Within DFT-PBEsol, Fe8Ga2AlZn (space group P-1) is found to have an E_f of -0.1 eV/atom. Within SevenNet-0 (machine-learned potential), SrMnIrAs2 (space group F222) is found to have an E_f of -0.6 eV/atom. Within PET-OMat-S (machine-learned potential), Sr4BaTe5 (space group I4/mmm) is found to have an E_f of -1.7 eV/atom. CdBeSSe (space group P3m1) was studied in DFT-r2SCAN, where its E_f equals -0.8 eV/atom. Within AM05+SOC, Ge7Si3 (space group Imm2) (remark: doubtful: it includes the strain energy of another functional's geometry) is found to have an E_f of 0.0 eV/atom. Within DFT (LDA), Mg4ZnSn (space group P4/mmm) is found to have an E_f of -0.1 eV/atom. Within DFT (LDA), Ba2CaS3 (space group P-3m1) is found to have an E_f of -2.2 eV/atom. Within SCAN, ordered Mg0.5Cd0.5GeP2 (space group I-4) (remark: doubtful: it includes the strain energy of another functional's geometry) is found to have an E_f of -0.3 eV/atom. Within DFT-PBEsol, CdHg4Te5 (space group R3m) is found to have an E_f of -0.2 eV/atom. half-Heusler ScPdSb was studied in mBEEF, where its E_f equals -1.2 eV/atom. ordered Cd0.5Hg0.25Zn0.25S (space group R3m) was studied in DFT-PBEsol, where its E_f equals -0.6 eV/atom. Within DFT (LDA), Ca2Ag (space group I4/mmm) is found to have an E_f of -0.2 eV/atom. Within DFT-HSE06, Mg2CoZn2In (space group C2/m) is found to have an E_f of 0.0 eV/atom. HfMoSn2S8 (space group C2/m) was studied in DFT-PBEsol, where its E_f equals -0.7 eV/atom. Within MACE-MPA-0+D3(BJ) (machine-learned potential), Ca2MgTeO6 (space group C2/m) is found to have an E_f of -2.6 eV/atom. Within DFT-r2SCAN, MnSiO3 (space group Pmma) (remark: not the ground state; doubtful: it includes the strain energy of another functional's geometry) is found to have an E_f of -2.5 eV/atom. Experimentally, MnSiO3 (P-1) has a formation enthalpy of -315.7 kcal/mol, or -2.738 eV/atom (298 K, crystalline). SrMgGa4 (space group P6/mmm) was studied in MS1, where its E_f equals -0.4 eV/atom. Within r2SCAN+SOC, CuIn3P2S2 (space group P-4m2) is found to have an E_f of -0.5 eV/atom. Y2PdAg (space group P4/mmm) was studied in DFT-HSE06, where its E_f equals -0.7 eV/atom. Within vdW-DF2, Sc4Ga3N7 (space group R-3m) (remark: doubtful: it includes the strain energy of another functional's geometry) is found to have an E_f of -1.0 eV/atom. Within DFT-r2SCAN, NbIr (space group P21/m) is found to have an E_f of -0.6 eV/atom. delta-AuSn (space group P63/mmc) was studied in OFR2, where its E_f equals -0.2 eV/atom. Experimentally, it has a formation enthalpy of -31 kJ/mol (nickel arsenide structure). Li4CaAs2 (space group R-3m) was studied in DFT-r2SCAN, where its E_f equals -1.0 eV/atom. Hg5S2Se3 (space group I-4m2) was studied in DFT-PBEsol, where its E_f equals -0.2 eV/atom. Within DFT-PBEsol, Sc4GaB3O12 (space group P-1) is found to have an E_f of -2.6 eV/atom. Within OFR2, Lu2Rh2Sb (space group Immm) is found to have an E_f of -0.9 eV/atom. SnSiC (space group Imm2) was studied in vdW-DF-cx, where its E_f equals 0.6 eV/atom. BeZnGe2N4 (space group I-4) was studied in DFT-r2SCAN, where its E_f equals -0.5 eV/atom. K4OI2 (space group I4/mmm) was studied in DFT-PBEsol, where its E_f equals -1.4 eV/atom. Within optB88-vdW, ordered ReS1.5Te0.5 (space group Pm) (remark: doubtful: it includes the strain energy of another functional's geometry) is found to have an E_f of -0.3 eV/atom. LaAg5F8 (space group I-4m2) was studied in r2SCAN+rVV10+SOC (remark: doubtful: it includes the strain energy of another functional's geometry), where its E_f equals -2.1 eV/atom. ZrCo2P2 (space group P-3m1) was studied in DFT-HSE06, where its E_f equals -0.8 eV/atom.